{"compound": "Si", "space_group": "Fd-3m", "system": "cleavage through a sheet of In on Si sites in the (111) plane, 1.95 In per nm² or 1 per 4 primitive cells of the plane, neutral cell, cut between atomic planes 2.36 Å apart", "method": "r2SCAN", "remark": "not checked against measurements; may depend on the slab's thickness; less certain, as the guest may lift the face's reconstruction", "segregation energy per In atom from the bulk to the relaxed fracture surface (negative for an embrittler) [eV]": -1.59, "relative change in relaxed work of separation with respect to the pure crystal [%]": -16.4, "relaxed work of separation W_sep (both surfaces combined) [J/m2]": 2.53}
{"compound": "cubic copper (Cu)", "space_group": "Fm-3m, no. 225", "system": "brittle cleavage along a (111) sheet of In solutes occupying Cu lattice sites, In coverage 4.52 atoms nm⁻² or 1 per 4 primitive 1×1 cells, no net cell charge, cleavage through a 2.06 Å interlayer gap", "method": "r²SCAN+rVV10 on r²SCAN geometries", "remark": "the same calculation in r2SCAN missed its lab check", "segregation energy per In atom from the bulk to the relaxed fracture surface (negative for an embrittler) [eV]": -1.34, "relative change in relaxed work of separation with respect to the pure crystal [%]": -26.1}